First-principles data

According to r2SCAN, a (02-1) slab of triclinic Pd4Cu5Sb (space group P-1, no. 2) has a work function of 4.77 eV.

At the r2SCAN level, the (31-2) surface of Fe5Co4Ge (space group C2/m) shows a work function of 4.80 eV.

According to r2SCAN+D4, a (10-1) slab of monoclinic Ge5Te6 (space group C2/m, no. 12) has a work function of 4.91 eV.

At the r2SCAN level, a (110) slab of tetragonal Fe5Co (space group P4/mmm, no. 123) shows a work function of 4.92 eV.

According to r2SCAN, a (111) slab of cubic ZrRh3B (space group Pm-3m, no. 221) has a work function of 4.96 eV.

At the r2SCAN level, the (01-15) surface of Y3Cu2Al7 (space group R-3m) shows a work function of 3.65 eV.

According to r2SCAN+rVV10, a (01-12) slab of μ-Nb6Co7 has a work function of 4.30 eV.

At the r2SCAN+rVV10 level, a (01-18) slab of rhombohedral BaTh3As4 (space group R-3m, no. 166) shows a work function of 2.99 eV.

According to r2SCAN, a (110) slab of tetragonal Y4ThN5 (space group I4/mmm, no. 139) has a work function of 1.58 eV.

According to r2SCAN, a (100) slab of orthorhombic Sc6Ni5 (space group Immm, no. 71) (non-spin-polarized) has a work function of 3.55 eV.

At the r2SCAN level, the (110) surface of TiMoAl6 (space group P4/mmm) shows a work function of 4.12 eV.

At the r2SCAN level, a (100) slab of orthorhombic ScCuSi (space group Pnma, no. 62) shows a work function of 2.23 eV.